Computed values

ThCoPb (P6̄2m, hexagonal) by PET-OMat-S (machine-learned potential) → compression modulus 103 GPa